DFT results

Crystal & Space group & Case & Functional & Result \\
\hline
triclinic Sr3Sn2Se5 & P1 & - & r2SCAN+rVV10 & mass per unit volume 5.01 g/cc; ΔE vs. competing phases 23 meV atom⁻¹; cohesive energy per atom 4.23 eV per atom \\
CsLiCN2 & P4/nmm & - & r2SCAN+rVV10 & mass per unit volume 3.39 g/cc; cohesive energy per atom 4.60 eV per atom \\
Cu2TaPdTe4 & P-42m & - & DFT-r2SCAN & mass per unit volume 7.08 g/cc; ΔE vs. competing phases 54 meV atom⁻¹; cohesive energy per atom 3.92 eV per atom; electronic density of states at the Fermi level N(EF) 0.92 per eV per atom \\
triclinic Li16Zn8Al16Se37S2 & P1 & neutral Zn vacancy, under zinc-rich conditions & r2SCAN+rVV10 & energy of formation 0.2 eV \\